Task: estimate the r²SCAN ΔSCF result for an added Al atom (bonded to 4 O at 1.72 to 1.83 Å; 3.0 Å into the amorphous SiO2 from the electrode's outer plane) at Al on Si's site (3.0 Å into the amorphous SiO2 from the electrode's outer plane) in a stack of a-SiO2 between two W(110) contacts (1.8 extra O/nm²) (remark: atoms' shifts narrowly missed their lab check; one small model of the interface; the stack has a lower, rebuilt form; includes a wider rearrangement of the stack; the oxide's binding energies are probably too high).
Answer: Al 2p CEBE (zero at EF, scale calibrated to one measured line) 74.94 eV

Q: What does PBEsol ΔSCF on r²SCAN geometries give for the mean line of the regular Al atoms 3 to 5.5 Å from the metal in the amorphous Al2O3 in a stack of Al2O3 (amorphous) between the (110) faces of two molybdenum electrodes (remark: one small model of the interface; the stack has a lower, rebuilt form; the oxide's binding energies are probably too high)?
A: The Al 2p CEBE (zero at EF, scale calibrated to one measured line) is 75.22 eV.

Task: estimate the PBEsol ΔSCF on r²SCAN geometries result for an Al atom (bonded to 5 O at 1.81 to 1.94 Å; 2.3 Å from the defect's centre; 3.4 Å into the amorphous Al2O3 from the electrode's outer plane) at an O vacancy (3.8 Å into the amorphous Al2O3 from the electrode's outer plane) in a stack of a-Al2O3 between two W(110) contacts (6.2 extra O/nm²) (remark: atoms' shifts narrowly missed their lab check; one small model of the interface; the stack has a lower, rebuilt form; includes a wider rearrangement of the stack; a lower structure may be missing; a final state screened by an electron from the metal, up to 1 eV under the poorly screened one; the oxide's binding energies are probably too high).
Answer: Al 2p CEBE (zero at EF, scale calibrated to one measured line) 75.81 eV